tetragonal Sr5Pd intermetallic (space group P4/mmm) | LDA | volume per atom 37.8 Å3/atom
rhombohedral HfNF (space group R-3m) | r2SCAN+D3(BJ) | ΔEf -2.83 eV/atom
monoclinic gallium aluminum oxide (Ga2Al3O8) (space group C2/m), under uniaxial strain of -1.5% in the [100] direction, other dimensions fixed | SG4 | DOS near EF (about ±0.4 eV) 0.376 states/eV per atom
CoNi3Al4 (space group Pmmm) | PBEsol | computed band gap 0.00 eV